Calculations on ordered Hf0.5Ti0.5O2 in C2/m, monoclinic (+3% uniaxial strain along [010], other dimensions held) with DFT (PBEsol) yield a mean electron mass of 0.83 m_e.
With DFT (LDA), we obtain for Sn2SbTaO6 in Pmm2, orthorhombic a mean electron mass of 0.53 m_e.
Calculations on Cd5SeTe4 in R3m with DFT (LDA) yield a mean electron mass of 0.05 m_e.
Calculations on AgP2SbSe6 in C2, monoclinic with DFT (LDA) (remark: doubtful) yield a mean electron mass of 0.24 m_e.
Calculations on SnSi7C8 in Cm with DFT (PBEsol) yield a mean electron mass of 0.29 m_e.
With revPBE, we obtain for an atomically thin sheet of In5GaTe2Se4 (-3% biaxial strain in its plane) a mean electron mass of 0.20 m_e.
Calculations on Zn4GeSiO8 in I-4 (+4.5% uniaxial strain along [100], other dimensions held) with DFT (PBE) yield a mean electron mass of 0.28 m_e.
Calculations on an atomically thin sheet of InSe (+1.2% uniaxial strain in its plane, at right angles to a shortest lattice vector) with DFT (PBEsol) yield a mean electron mass of 0.17 m_e.
With GLLB-SC, we obtain for ZrSiO4 in F-43m, cubic a mean electron mass of 0.71 m_e.
With DFT (PBEsol), we obtain for SrC2N2S2 in C2/c, monoclinic (-1% biaxial strain in the (001) plane) (remark: doubtful) a mean electron mass of 1.48 m_e.
With DFT (PBEsol), we obtain for HfSnGe2O8 in I-4, tetragonal (-0.8% uniaxial strain along [001]) a mean electron mass of 0.28 m_e.
With DFT (PBEsol), we obtain for Sr2ZrPbO6 in Fm-3m, cubic a mean electron mass of 0.38 m_e.